Computed values

## baddeleyite-type HfO$_{2}$, defect pair of lanthanum substituting for hafnium and an interstitial copper atom, charge -1, spin 1/2, about C1 symmetry, nucleus: Cu with 3 O at 1.94 to 2.23 Å and 4 Hf at 2.59 to 2.77 Å, part of the defect and with the most spin
HSE06 results
remark: transition-metal guests' couplings missed their lab check; this charge is never the stable one; the orbital term is left out, and may be large
dipolar ⁶³Cu hyperfine coupling A$_{dip}$ (A∥ = A$_{iso}$ + 2A_dip): 40.3 MHz

## quartz (SiO$_{2}$) (P3$_{2}$21), defect pair of germanium substituting for silicon and an interstitial copper atom, charge 0, spin 1/2, about C1 symmetry, nucleus: Cu with 2 O at 1.93 to 1.98 Å and 1 Ge at 2.33 Å, part of the defect and with the most spin
HSE06 results
remark: transition-metal guests' couplings missed their lab check; this charge is never the stable one; the orbital term is left out, and may be large
dipolar ⁶³Cu hyperfine coupling A$_{dip}$ (A∥ = A$_{iso}$ + 2A_dip): -92.9 MHz